Calculated properties

r2SCAN on a learned potential's paths gives Ca hopping between interstitial positions in CaZrGeO5 in P-1 (ion charge: 2, path: the easiest) an E_mig of 0.80 eV.
RPA+ on r2SCAN's orbitals gives Pt hopping between interstitial positions in SiC (4H, charge state +2) (remark: this method missed its lab check) an activation energy for migration in the (0 0 1) plane of 1.84 eV.
RPA+ on HSE06's orbitals predicts that Cl hopping between interstitial positions in ZnS (zinc-blende, charge state -1) (remark: r2SCAN's value in the smaller cell, where this and the later corrections are taken, differs from the larger cell's by 0.23 eV; this method missed its lab check) has an energy barrier for migration in three dimensions of 0.40 eV.
RPA+ on HSE06's orbitals predicts that Sc migration by the vacancy mechanism in ZnO (wurtzite, on Zn's site, paired with a vacancy of Zn, charge -1) (remark: this method missed its lab check) has an activation energy for migration in the (0 0 1) plane of 1.34 eV.
r2SCAN predicts that Ni hopping between interstitial positions in GeO2 (α-quartz, charge state +2, unpaired electrons: 2) (remark: this method missed its lab check) has a migration barrier along [0 0 1] of 0.16 eV.
r2SCAN predicts that Ga hopping between interstitial positions in AlN in P6_3mc (wurtzite, charge state +1) has a (0 0 1) in-plane migration barrier of 0.33 eV and an upper bound on the 3D migration barrier of 1.92 eV.
r2SCAN on a learned potential's paths predicts that In hopping between interstitial positions in BaRhIn4 in Pmma (path: the easiest) has an E_mig of 0.13 eV.
r2SCAN gives Ru hopping between interstitial positions in GaAs in F-43m (zinc-blende, charge state +2) (remark: At the highest saddle the closed shell isn't the lowest electronic state; If the spin changes on the way, to 2 unpaired electrons, the barrier in r2SCAN in the smaller cell could be as low as 1.29 eV; If the spin changes on the way, to 4 unpaired electrons, the barrier in r2SCAN in the smaller cell could be as low as 1.36 eV) a 3D migration energy barrier Em of 1.52 eV.
r2SCAN gives Zr hopping between interstitial positions in La2O3 in P-3m1 (hexagonal, charge state +2, unpaired electrons: 2) a (0 0 1) in-plane migration barrier of 1.97 eV and an upper bound on the 3D migration barrier of 2.95 eV.
r2SCAN gives diffusion of O-site N via O vacancies in Y2O3 (bixbyite, charge state +1) (remark: this method missed its lab check) an energy barrier for migration in three dimensions of 1.46 eV.
HSE06 predicts that diffusion of Si-site Ga via Si vacancies in Si in Fd-3m (diamond-cubic, charge state 0, unpaired electrons: 1) has a 3D migration energy barrier Em of 1.53 eV and a highest transition-state energy among solute hops of 0.30 eV.
HSE06 predicts that diffusion of Al-site Ca via Al vacancies in Al2O3 (corundum, charge state -4) (remark: 2 of the search's elastic bands or relaxations gave no result, which could hide a lower path; The guest and the vacancy have formal charges of one sign, so they may repel, and be kept together only by the definition; this method missed its lab check) has an activation energy for migration in the (0 0 1) plane of 2.51 eV.
HSE06 gives Ni hopping between interstitial positions in HfO2 (polar orthorhombic, charge state 0) (remark: this method missed its lab check) a migration barrier along [0 0 1] of 0.93 eV.
HSE06 gives vanadium hopping between interstitial positions in Ge (diamond-cubic, charge state +1, unpaired electrons: 4) an energy barrier for migration in three dimensions of 0.67 eV.
RPA+ on r2SCAN's orbitals predicts that Ge hopping between interstitial positions in In2O3 (bixbyite, charge state +2) (remark: this method missed its lab check) has an energy barrier for migration in three dimensions of 0.87 eV.
r2SCAN predicts that Si hopping between interstitial positions in ZnTe in F-43m (zinc-blende, charge state +2) has a 3D migration energy barrier Em of 1.17 eV.
HSE06 gives He hopping between interstitial positions in GaP in F-43m (zinc-blende, charge state 0) a 3D migration energy barrier Em of 0.75 eV.
CCSD(T) embedded in RPA+ predicts that Na hopping between interstitial positions in BAs (zinc-blende, charge state +1) (remark: The region's orbitals weren't clearly set apart from the rest in both structures, so the two regions may not be alike; this method missed its lab check) has an energy barrier for migration in three dimensions of 2.02 eV.
r2SCAN predicts that K hopping between interstitial positions in BN (hexagonal, charge state +1) (remark: this method missed its lab check) has an activation energy for migration in the (0 0 1) plane of 0.16 eV.
RPA+ on r2SCAN's orbitals gives Au hopping between interstitial positions in CdTe (zinc-blende, charge state +1) (remark: this method missed its lab check) an energy barrier for migration in three dimensions of 0.46 eV.
CCSD(T) embedded in RPA+ predicts that N hopping between interstitial positions in TiO2 (anatase, charge state -1) (remark: this method missed its lab check) has an activation energy for migration in the (0 0 1) plane of 1.98 eV.
CCSD(T) embedded in RPA+ predicts that Sn hopping between interstitial positions in AlAs (zinc-blende, charge state 0) (remark: The region's orbitals weren't clearly set apart from the rest in both structures, so the two regions may not be alike) has an energy barrier for migration in three dimensions of 0.76 eV.
HSE06 predicts that Cl hopping between interstitial positions in MgO in Fm-3m (rock-salt, charge state -1) has a 3D migration energy barrier Em of 0.94 eV.
CCSD(T) embedded in RPA+ predicts that Na hopping between interstitial positions in MoS2 (bulk 2H, charge state +1) (remark: r2SCAN's barrier changed by -0.16 eV from the smaller supercell to the larger, so it may not be converged in the cell's size; The program warned of gap_may_close; this method missed its lab check) has an activation energy for migration in the (0 0 1) plane of 1.15 eV.
HSE06 on a learned potential's paths predicts that Ba migration by the interstitial mechanism in Ba4HfTi3O12 in I4mm (charge: 2, path: the easiest) has an E_mig of 0.12 eV.
HSE06 predicts that Mn migration by the interstitial mechanism in ZnSe in F-43m (zinc-blende, charge +2, unpaired electrons: 5) has a 3D migration energy barrier Em of 0.74 eV.
r2SCAN predicts that Li hopping between interstitial positions in ordered Hf0.5Zr0.5O2 (ordered ferroelectric, charge state +1) (remark: this method missed its lab check) has a migration barrier along [1 0 0] of 1.18 eV.
RPA+ on r2SCAN's orbitals gives Au migration by the interstitial mechanism in SiO2 (α-quartz, charge -1) (remark: this method missed its lab check) a migration barrier along [0 0 1] of 0.40 eV.
r2SCAN gives N hopping between interstitial positions in InP in F-43m (zinc-blende, charge state +1, unpaired electrons: 2) (remark: If the spin changes on the way, to 0 unpaired electrons, the barrier in r2SCAN could be as low as 1.08 eV; If the spin changes on the way, to 0 unpaired electrons, the barrier in HSE06 could be as low as 1.18 eV) a 3D migration energy barrier Em of 1.56 eV.
CCSD(T) embedded in RPA+ predicts that Na migration by the interstitial mechanism in SnO (tetragonal, charge +1) (remark: this method missed its lab check) has an activation energy for migration in the (0 0 1) plane of 0.54 eV.
HSE06 gives H migration by the vacancy mechanism in KH (rock-salt, charge +1) an energy barrier of the shortest elementary jump (4.00 Å) of 0.43 eV.
r2SCAN gives diffusion of O-site S via O vacancies in Ga2O3 (β-phase, charge state +2) (remark: this method missed its lab check) a migration barrier along [0 1 0] of 2.04 eV.